A neutral In vacancy (site 4 of 4) in In4Se3S (P3m1) (32-atom cell, from the pure elements) was studied in rev-vdW-DF2, where its ΔE_f equals 2.63 eV.
Within r2SCAN+SOC, SnGe4C (I-4m2) is found to have a density of states N(E) averaged over approximately E_F ± 0.2 eV of 0.159 states/eV per atom.
Within HSE, neutral zirconium on the hafnium site (Zr_Hf) in rhombohedral HfZrCS (R3m, No. 160) (28 atoms per supercell, pure elements as reference) (remark: doubtful: it includes the strain energy of another functional's geometry) is found to have a ΔE_f of -0.11 eV.
Within vdW-DF-cx, potassium replacing sodium (K_Na) in monoclinic Cs₂NaLi₃As₂ (Pm, No. 6) (on 1 of 4 sublattice sites) (remark: doubtful: it includes the strain energy of another functional's geometry) is found to have a substitutional energy of 0.24 eV.
Within HSE, a neutral B interstitial in PdAu3Cu2In3 (P-62m) (27-atom cell, from the pure elements) (remark: doubtful: it includes the strain energy of another functional's geometry) is found to have a ΔE_f of 2.21 eV.
A (110) slab of tetragonal YbAu₂ (I4/mmm, No. 139) (12.9 Å thick film) was studied in r2SCAN+D4, where its workfunction equals 3.40 eV.
Within r²SCAN, neutral interstitial carbon (Cᵢ) in tetragonal Ag₉In₂Bi (P4/mmm, No. 123) (24-atom simulation cell) is found to have a maximum displacement of a host atom from its unrelaxed position of 0.214 angstrom.
A (100) surface slab of TaNb₂W₂Mo (~10 Å thick, indexed on the ordered crystal's axes, outermost Mo replaced by Al) was studied in GGA-PBEsol, where its mean NN distance equals 2.669 angstrom, its thickness between the outermost atoms equals 8.006 angstrom and its distance from a substituted site to the nearest host atom in the film equals 2.733 angstrom.